{"formula": "SrAlSi", "sg": "P63/mmc", "xc": "r2SCAN, with faces that a learned potential relaxed and DFT didn't", "formation energy of a 5 nm particle, from slabs that a learned potential relaxed and DFT didn't [eV per atom]": -0.290}